HSE predicts that HfZr<sub>2</sub>CrC<sub>4</sub> in C2/m, No. 12 has a density of electronic states g(E) within roughly 0.2 eV on either side of the Fermi level of 0.185 states/eV per atom, a spin polarization P close to the Fermi level of 51.32 % and a maximum local spin moment of 2.460 μ_B.
DD-r2SCANH predicts that Pb2MgSi2O7 in P-421m (on the lattice of Ca2MgSi2O7) has a calculated minimum direct band gap of 4.733 eV.
HSE gives CuBSSe in Cc, No. 9 a m<sub>e</sub>* of 0.39 mₑ.
PBEsol0 gives TiSn3SSe7 in P3m1 (+1.5% biaxial strain in the (0001) plane, other dimensions held) a calculated electronic band gap of 1.5 eV.